Computed values

| Crystal | Symmetry | Case | Functional | Remark | Result |
|---|---|---|---|---|---|
| initially bare m-ZrO2(-111) after substitution of 6.8 O/nm² by 2 Br per O removed | - | removal of one surface atom as ZrBr4(g), 1.33 nm² surface cell | RPBE//r2SCAN+rVV10 | not checked against measurements; a rebuilt layer, which a real surface needn't reach; an upper bound | removal energy of the most easily removed site found, with surface species providing any ligands -1.25 eV |
| dipolar dissociation (DD) of an isolated Zr(SiH3)4 molecule by electron impact to give SiH3⁻ and isomerized Zr(SiH3)3⁺ | - | - | r2SCAN-D4//ωB97X-D3(BJ) | not checked against measurements | thermochemical threshold Eth(0 K) 6.73 eV |
| MgO | Fm-3m | Li dopant on a Mg site (LiMg), charge-state-specific ground-state geometry | HSE06 | the supercell may bias an open shell's anisotropy; not checked against measurements | linear strain dependence of the formation energy under in-plane biaxial tension on (001), defect charge +1, Fermi level pinned at the valence band edge -23 meV/%; minimum ∂E_form/∂ε over orientations, uniaxial tension along [110] with lateral relaxation, charge state +1, Fermi level at Ev -31 meV/%; max. dE_f/dε over orientations (uniaxial stress ∥ [110], tensile ε > 0, q = +1, EF = E_VBM) 9 meV/% |
| the gas-phase oxidative addition IrCl(CO)2 + H2O → IrH(OH)Cl(CO)2 | - | - | transition-state theory with Eckart tunneling on ωB97M-V//ωB97X-D3(BJ) | this method missed its lab check on rates; may be far slower at low pressure | log10 of the per-collision reaction probability at 100 °C in the high-pressure limit -9.6; log10 of the per-collision reaction probability at 200 °C in the high-pressure limit -8.6; log10 of the per-collision reaction probability at 300 °C in the high-pressure limit -8.0; log10 of the per-collision reaction probability at 400 °C in the high-pressure limit -7.4 |
| AlH(CH2)(CH3) + CH4 abstraction channel of the gas-phase AlH(CH3)2 + CH3 reaction | - | - | CCSD(T)//ωB97X-D3(BJ) | the same calculation in ωB97M-V missed its lab check on activation energies | ΔH‡ (298 K, doublet path, vs. separated reactants) 47.0 kJ mol⁻¹ |
| NH3 on the Si-terminated (021) facet of TiSi2 in the C49 structure (axis convention a < c < b) | - | - | detailed balance with unit sticking on r2SCAN+rVV10//rev-vdW-DF2 | the same calculation in rev-vdW-DF2 missed its lab check on binding energies | log10(k_des/s⁻¹) at 200 °C 8.4; log10(k_des/s⁻¹) at 300 °C 9.7; log10(k_des/s⁻¹) at 400 °C 10.6 |
| hydroxylated (0001) surface of α-Al2O3 with a bridging OH density of 15.3 nm⁻² | - | C atom (in C10H14IrO4; bonded to H and 2 C; C-C 1.39 to 1.42 Å) of the adsorbed product of the step O-H* + Ir(acac)3 → O-Ir(acac)2* + Hacac, surface coverage 0.73 nm⁻² | r2SCAN+rVV10 | the product may have lower forms | internuclear distance of the carbon-hydrogen bond 1.08 Å; height h above the top non-H atom of the adsorbate-free slab 3.7 Å |
| c-BN | - | Mg at an interstitial site (Mg_i) | r2SCAN with HSE06 band edges | a lower state may be missing | no-phonon line energy for hole trapping by the defect in charge state +1 3.63 eV; reorganisation energy λ for hole capture by a centre of charge +1 1.33 eV; mean energy of the phonons coupled to hole capture by a centre of charge +1 85 meV; lower-bound estimate of the Huang–Rhys parameter S for hole trapping in charge state +1 15.6; classical barrier ΔEb for non-radiative hole capture in the +1 charge state 1.00 eV; emission bandwidth at 300 K for hole capture by a center of charge +1 0.82 eV |
| H-occupied O vacancy in amorphous Ga-Zn oxide with Ga:Zn = 1:5 | - | per-site values, averaged | r2SCAN + transition-state theory | a learned potential made the glass; not checked against measurements | log10 of the hop rate (s⁻¹) for the lowest-barrier jump of metal-bound H to form a hydroxyl, charge state +1, 100 °C -2.7; log10 of the hop rate (s⁻¹) for the lowest-barrier jump of metal-bound H to form a hydroxyl, charge state +1, 250 °C 1.8; log10 of the hop rate (s⁻¹) for the lowest-barrier jump of metal-bound H to form a hydroxyl, charge state +1, 400 °C 4.4 |
| loss of one H atom from adsorbed SiHF3 to the Ni/Si-terminated NiSi(111) surface, leaving SiF3* and H* | - | - | rev-vdW-DF2 | not checked against measurements | reaction energy with each species adsorbed separately -1.13 eV |
| Sb4/Mo(110) | - | most stable cluster geometry obtained, surface reaction not included | PBEsol | the same calculation in r2SCAN+rVV10 missed its lab check; a much lower form may have been missed | Eb/n relative to isolated adatoms (positive = attractive) -0.19 eV; reaction energy for cluster(N) → cluster(N−1) + isolated adatom, all adsorbed -0.44 eV; Eb = (E_slab + n E_atom − E_cluster/slab)/n 4.84 eV; energy required to break up into separate 2- and 2-atom clusters on the surface -0.45 eV |
| solution-phase equilibrium [Zn(NH3)3(H2O)3]²⁺ ⇌ [Zn(NH3)3(OH)]⁺ + H⁺ + 2 H2O (solvent: water) | - | - | ωB97M-V/SMD//B3LYP-D4 with 12 explicit outer waters | this method missed its lab check; the method's mean absolute error on like measurements is 1.6 log units | ionisation constant pKa at 25 °C 8.1; standard Gibbs free energy of reaction at 25 °C 46.2 kJ mol⁻¹ |
| reaction W((CH3)3CN)2(N(CH3)2)2(g) → W(s) + 3/2 CH3C(CH2)CH3(g) + 2 CH3NCH2(g) + 2 HCN(g) + 3 H2(g) | - | - | ωB97M(2) with measured sublimation enthalpies | the same calculation in ωB97M-V missed its lab check | reaction enthalpy at 298 K 6.68 eV |
| SiO2 glass with six Si atoms per OH group (represented by Si36O75H6) | - | one H2 molecule, most favorable site in one cell, center to nearest glass atom 2.91 Å before insertion, shortest contact after insertion 2.71 Å for H–H, no thermal motion | r2SCAN+rVV10 | the glass is a bond-switching model | net charge of the molecule from Bader analysis 0.00 e; internuclear distance of the molecule's bond 0.746 Å; displacement of the most displaced atom of the amorphous host 0.02 Å; host strain energy 0.00 eV |
| P42/nmc tetragonal HfO2:(Nb,N), Nb on 3.12% of cation sites, N on 1.56% of anion sites | - | fully relaxed, single Hf31NbO63N SQS | r2SCAN+rVV10 | not checked against measurements | smallest pseudocubic lattice constant 5.046 Å; intermediate edge length of the pseudocubic cell 5.046 Å; length of the longest pseudocubic cell edge 5.179 Å |
| InGaZnO4 | P2/m | Cr dopant on a Ga site (CrGa), Ga and Zn ordered in rows, charge +1, spin 1, about Cs symmetry, nucleus: O with 1 Cr at 1.81 Å, 1 Ga at 1.95 Å and 1 Zn at 2.06 Å, 1.81 Å from the atom with the most spin, mean of 2 alike | HSE06 | - | p-orbital spin population in the atom's PAW sphere -0.007 electrons |